Crystal; Case; Method; Remark; Result
the aqueous oxidation of the Si-P bond of Si(OH)3-PH2 (a cluster model of phosphorus-doped silicon) by H2O2; 3 further explicit waters, etchant at 1 mol/L, an alternative to the lowest path found, multistep oxidation; LC-ωPBE-D3(BJ)/SMD//B3LYP-D4; this method missed its lab check; free energy of activation ΔG_act (25 °C, max. rise from reactants or any prior minimum) 139.3 kJ/mol
reaction of HF(aq) with the low-k SiOCH model cluster Si(OH)3-CH3 that cleaves the Si–C bond; 6 further explicit waters, etchant at 1 mol/L, a second alternative to the lowest path found, dissociative path; LC-ωPBE-D3(BJ)/SMD//B3LYP-D4; "this method missed its lab check; rough, as a constrained structure stands in for a saddle"; free energy of activation ΔG_act (25 °C, max. rise from reactants or any prior minimum) 180.5 kJ/mol
breaking of the Ti-O bond in a cluster model of TiO2, Ti(OH)3-OTi(OH)3, on reaction with F⁻ in the aqueous phase; 6 further explicit waters, etchant at 1 mol/L, a path on which the metal first binds the new group; PBE0-D3(BJ)/SMD//B3LYP-D4; "this method missed its lab check; the metal has fewer neighbors than in many solids, so may react far more easily than its film; the metal may hold too few waters; ωB97M-V's barriers on metals are below measured ones; forms with a further bridge, which can be much lower, were left out"; "free energy of activation ΔG_act (25 °C, max. rise from reactants or any prior minimum) 51.7 kJ/mol; log10 of the Eyring rate constant per bond (s⁻¹) at 25 °C and 1 M etchant 3.7"
the aqueous cleavage of the Si-C bond of SiF3-C≡CH (a cluster model of a low-k film, as made or after a plasma) by acid hydrolysis with H3O⁺; 3 further explicit waters, etchant at 1 mol/L, associative path; ωB97M-V/SMD//B3LYP-D4; "this method missed its lab check; probably too high, as the hydronium must stay beside the bond"; "free energy of activation ΔG_act (25 °C, max. rise from reactants or any prior minimum) 126.0 kJ/mol; log10 of the Eyring rate constant per bond (s⁻¹) at 25 °C and 1 M etchant -9.3; log k2 (Eyring, per bond, k2 in M⁻¹ s⁻¹, 25 °C, infinite dilution) -9.3"
the aqueous cleavage of the Si-N bond of SiF3-NHSiH3 (a cluster model of silicon nitride) by water; no further explicit waters, etchant at 1 mol/L, associative path; ωB97M-V/SMD//B3LYP-D4; "this method missed its lab check; ωB97M-V's Si-N barriers are far below those from measured etch rates"; "free energy of activation ΔG_act (25 °C, max. rise from reactants or any prior minimum) 105.2 kJ/mol; log₁₀(k_TST/s⁻¹) per bond (pure H₂O, 25 °C) -5.6"
aqueous In-O scission with OH⁻ as the etching species (InF2(H2O)-OIn(OH)2(H2O) cluster for In2O3); 3 further explicit waters, etchant at 1 mol/L, hydrolysis; LC-ωPBE-D3(BJ)/SMD//B3LYP-D4; "this method missed its lab check; the metal has fewer neighbors than in many solids, so may react far more easily than its film; the metal may hold too few waters; ωB97M-V's barriers on metals are below measured ones; forms with a further bridge, which can be much lower, were left out"; "free energy of activation ΔG_act (25 °C, max. rise from reactants or any prior minimum) 29.6 kJ/mol; log10 of the Eyring rate constant per bond (s⁻¹) at 25 °C and 1 M etchant 7.6"
the aqueous oxidation of the Ge-H bond of Ge(SiH3)(OH)2-H (a cluster model of SiGe) by H2O2; 3 further explicit waters, etchant at 1 mol/L, multistep oxidation; r2SCAN-D4/SMD//B3LYP-D4; "this method missed its lab check; ωB97M-V's barriers for Ge and SiGe are far above those from measured etch rates"; "free energy of activation ΔG_act (25 °C, max. rise from reactants or any prior minimum) 102.8 kJ/mol; log10 of the Eyring rate constant per bond (s⁻¹) at 25 °C and 1 M etchant -5.2"
the aqueous cleavage of the W-O bond of WO2(OH)-OWO2OH (a cluster model of WO3) by F⁻; 6 further explicit waters, etchant at 1 mol/L, a path on which the metal first binds the new group; r2SCAN-D4/SMD//B3LYP-D4; "this method missed its lab check; the metal has fewer neighbors than in many solids, so may react far more easily than its film; the metal may hold too few waters; ωB97M-V's barriers on metals are below measured ones; forms with a further bridge, which can be much lower, were left out"; "free energy of activation ΔG_act (25 °C, max. rise from reactants or any prior minimum) 43.5 kJ/mol; log10 of the Eyring rate constant per bond (s⁻¹) at 25 °C and 1 M etchant 5.2"
hafnium–oxygen bond rupture by H2O2 in water, with the oxygen–oxygen bond preserved, for the Hf(OSiH3)2(OH)–OSiH3 cluster representing hafnium silicate; 3 further explicit waters, etchant at 1 mol/L, a path on which the metal first binds the new group; LC-ωPBE-D3(BJ)/SMD//B3LYP-D4; "this method missed its lab check; the metal has fewer neighbors than in many solids, so may react far more easily than its film; the metal may hold too few waters; ωB97M-V's barriers on metals are below measured ones; forms with a further bridge, which can be much lower, were left out"; "free energy of activation ΔG_act (25 °C, max. rise from reactants or any prior minimum) 52.3 kJ/mol; log10 of the Eyring rate constant per bond (s⁻¹) at 25 °C and 1 M etchant 3.6"
the aqueous cleavage of the Si-O bond of Si(C6H5)(OH)2-OSiH3 (a cluster model of a low-k film or a silane's monolayer) by water (helped by H3PO4); 3 further explicit waters, etchant at 1 mol/L, an alternative to the lowest path found, associative path; PBE0-D3(BJ)/SMD//B3LYP-D4; this method missed its lab check; free energy of activation ΔG_act (25 °C, max. rise from reactants or any prior minimum) 79.1 kJ/mol
Si–H bond breaking in the native-oxide-on-silicon model Si(OSiH3)2(SiH3)–H by the HF2⁻ anion and NH4⁺ cation in aqueous solution; 3 further explicit waters, etchant at 1 mol/L, its parts already together, associative path; ωB97M-V/SMD//B3LYP-D4; this method missed its lab check; "free energy of activation ΔG_act (25 °C, max. rise from reactants or any prior minimum) 62.3 kJ/mol; log10 of the pseudo-first-order Eyring rate constant per bond in s⁻¹ at 25 °C and 1 mol/L preassociated etchant 1.9"
Si–N bond cleavage by F⁻ in the silicon nitride cluster model Si(OH)3-NHSiH3 in aqueous solution; 4 further explicit waters, etchant at 1 mol/L, an alternative to the lowest path found, associative path; PBE0-D3(BJ)/SMD//B3LYP-D4; "this method missed its lab check; ωB97M-V's Si-N barriers are far below those from measured etch rates"; free energy of activation ΔG_act (25 °C, max. rise from reactants or any prior minimum) 57.0 kJ/mol